Formula; Symmetry; Theory; Result
MgSbO2Cl; P21/m; r2SCAN with spin–orbit coupling; "spin splitting ΔEVB 0.00 meV; VB spin-splitting coefficient α 0.00 eV Å; spin-orbit-induced spin splitting in the conduction band 0.00 meV; conduction band spin splitting parameter αc 0.00 eV Å"
InAtBr; Cm, no. 8; r2SCAN with spin–orbit coupling; "spin splitting ΔEVB 390 meV; VB spin-splitting coefficient α 0.84 eV Å; spin-orbit-induced spin splitting in the conduction band 59 meV"